First-principles data

When holes in Zn2GeSiP4 (space group I-4) is calculated with r²SCAN with spin–orbit coupling, the absolute Seebeck coefficient S(T = 900 K) at doping level N = 1e+18 cm⁻³ is 693 μV K⁻¹, the absolute Seebeck coefficient S(T = 900 K) at doping level N = 1e+19 cm⁻³ is 496 μV K⁻¹, the absolute Seebeck coefficient S(T = 900 K) at doping level N = 1e+20 cm⁻³ is 301 μV K⁻¹ and the absolute Seebeck coefficient S(T = 900 K) at doping level N = 1e+21 cm⁻³ is 129 μV K⁻¹.